DFT results

orthorhombic Sb2Se3, neutral vacant selenium site (VSe) (2-fold site), in the antimony-rich limit, using a cell of 40 atoms; vdW-DF-cx (remark: doubtful: it includes the strain energy of another functional's geometry); formation energy: 1.2 eV
RuNiAl2 [P4/mmm, no. 123], (110) facet, 10.5 Å thick layer; r2SCAN; density of states N(E) averaged over approximately E_F ± 0.2 eV: 0.474 states/eV per atom